Compound; System; Theory; Remark; Result
reaction Ru(C6H6)(tmm)* → Ru(CH2C(CH)CH2)(C6H6)* + H* on Ru(0001) precovered with 12.6 O per nm²; 1.59 nm² cell, tmm: trimethylenemethane; harmonic transition-state theory on r2SCAN+rVV10//rev-vdW-DF2; "the same calculation in rev-vdW-DF2 missed its lab check on clean surfaces' barriers; includes a transfer of charge that depends on the cell, and is probably overstated; the barrier may be too low, as DFT didn't follow the whole path"; "log10 of the forward rate constant in s⁻¹ (200 °C) 5.1; log10 of the forward rate constant in s⁻¹ (300 °C) 6.3; log10 of the forward rate constant in s⁻¹ (400 °C) 7.2"
AlH₃(ads) → AlH₂(ads) + H(ads) on the Mo(110) surface; -; harmonic transition-state theory on rev-vdW-DF2; this method missed its lab check on barriers; "log10 of the forward rate constant in s⁻¹ (200 °C) 9.9; log10 of the forward rate constant in s⁻¹ (300 °C) 10.4; log10 of the forward rate constant in s⁻¹ (400 °C) 10.7; log10 of the backward rate constant in s⁻¹ (300 °C, per site at unit coverages) 7.8; log10 of the reaction probability per collision from the gas (300 °C) 0.0"